PBEsol run on MgPbSn4Se6 (space group P2/m), neutral Sn vacancy (site 2 of 2), 24-atom cell, from the pure elements finished: formation energy = 0.8 eV